Calculated properties

CuInAl₄O₈ [#216], neutral F in an interstitial position, 28-site supercell by PBEsol+D3 -> net spin moment of the cell 1 μB, largest spin moment on one atom 0.489 μB